DFT results

## zinc-blende GaAs (F-43m), -2% biaxial strain in the (001) plane
r2SCAN meta-GGA results
calculated band gap: 1.0 eV
expt.: unstrained GaAs (F-43m): band gap = 1.42 eV (300 K, bulk)